| compound | space group | case | functional | remark | result |
|---|---|---|---|---|---|
| non-crystalline In–Ga–Zn oxide with [In]:[Ga]:[Zn] = 5:1:6 | - | In atom (neighbours O at 2.08, 2.11, 2.14, 2.17 and 2.20 Å; nearest metal Zn at 3.06 Å; 4.86 Å from the defect) at an O vacancy with one H 2.7 Å away (charge 0; as H on metal; the missing O was bonded to 2 In and 2 Zn; the metals nearest to the vacant site are In at 2.0 Å, Zn at 2.0 Å, In at 2.2 Å, Zn at 2.7 Å and Ga at 3.6 Å) | r2SCAN meta-GGA | a learned potential made the glass; this form is never the stable one in HSE06 | net s spin on the atom (in its PAW sphere) 0.001 electrons; net p spin on the atom (in its PAW sphere) 0.001 electrons; net d spin on the atom (in its PAW sphere) 0.000 electrons |
| non-crystalline In–Ga–Zn oxide with [In]:[Ga]:[Zn] = 1:3:6 | - | Zn atom (bonded to 4 O; 3.57 Å from the defect) at interstitial H (charge -1; as H on metal; nearest metals Zn at 1.6 Å, Zn at 1.9 Å, Zn at 2.7 Å, Ga at 2.9 Å and Zn at 3.3 Å) | r2SCAN meta-GGA | not checked against measurements; a learned potential made the glass; usually not the lowest form at this charge; includes a lasting rearrangement of the glass; without the cell's charged background, about 0.2 eV higher per unit of positive charge; with the core hole its sign may differ | initial-state Zn 1s binding-energy shift (relative to its element's mean in the defect-free film) 0.04 eV; initial-state Zn 1s binding-energy shift (relative to the same atom without the defect) -0.26 eV |
| Si adatom on Ir(100) | - | - | r²SCAN+rVV10 | not checked against measurements | adsorption energy from the free atom (negative if bound) -7.297 eV |
| Si-doped AlSb (F-43m, 6.25% of Al sites substituted, 1.1×10²¹ cm⁻³) | - | periodic array of neutral dopants, at the undoped r2SCAN+rVV10 lattice, no spin-orbit coupling | TASK on r²SCAN geometries | not checked against measurements | shift of the valence band edge on doping (aligned at the host's cores) -0.038 eV; spectral weight kept by the valence band edge 99 %; share of the valence band edge on Si 0.7 %; spin splitting of the valence band edge (minority minus majority) 0.022 eV |
| Co(0001) (clean surface) | - | ordered monolayer of the alkyne C12H5F17 (R-C≡CH → RCC* + ½ H2, R = 1H,1H,2H,2H-perfluorodecyl), 3.17 molecules per nm², 1 per cell | rev-vdW-DF2 | this kind of calculation missed its lab check; such changes were mostly too negative | change in work function on coating 0.10 eV |
| CoAl (cobalt aluminide) | Pm-3m, No. 221 | in biaxial tension in (100), equal strains in the plane, free along its normal | r2SCAN meta-GGA | run without spin, though a magnetic state lies lower at the highest stress; past the first instability in r2SCAN | stiffness of the softest long-wavelength acoustic wave (at 6% biaxial strain) -2.4 GPa; stiffness of the softest long-wavelength acoustic wave (at 10% biaxial strain) -31.8 GPa; stiffness of the softest long-wavelength acoustic wave (at 16% biaxial strain) -42.8 GPa |
| net deposition reaction Mo(PF3)6 (g) + 4 Si2Cl6 (g) -> MoSi2 (s) + 6 SiCl4 (g) + 6 PF3 (g) | - | - | ωB97M-V with measured sublimation enthalpies and rev-vdW-DF2's formation energy of the solid | this method missed its lab check | reaction enthalpy at 298 K -0.01 eV |
| In-Zn-O in the amorphous phase (In:Zn at. ratio 2:1) | - | In atom (bonded to 5 O; to 6 O without the defect; 2.58 Å from the defect) at an O vacancy holding one H (charge +1; as H on metal; the missing O was bonded to 2 In and 2 Zn; nearest metals Zn at 2.2 Å, Zn at 2.3 Å, In at 2.3 Å, In at 2.6 Å and In at 3.0 Å) | r2SCAN meta-GGA | such values missed their lab check, which had only other elements; a learned potential made the glass; the sign means little, as η is near 1 | quadrupole coupling C_Q of ¹¹⁵In 250 MHz; field-gradient asymmetry η 0.91 |